Simulation summary

formula & space group & system & method & remark & substitution energy [eV] \\
\hline
In₆P₅As & #1 & Si on the P site (site 4 of 5), 1 in 10 & PET-MAD-S 1.6+D3(BJ) (machine-learned potential) & - & 1.66 \\
α-ThSi2-type LaSi₂ & - & Sr on the La site, 1 in 10 & r²SCAN & - & 0.84 \\
ZrNbC₂ & #166 & W on the Nb site, 1 in 7 & rSCAN & doubtful: it includes the strain energy of another functional's geometry & 1.41 \\
Au & Fm-3m & Mn substituting for Au, 1 in 27 & GGA-PBEsol & doubtful & 0.06 \\